Crystal & Space group & Theory & Calculated largest E$_g$ near the Fermi energy [eV] & Calculated occupied-unoccupied gap [eV] & Largest atomic spin magnetic moment [μB] \\
\hline
M-type gadolinium tantalate & C2/c & DSH & 6.569 & 6.569 & 6.984 \\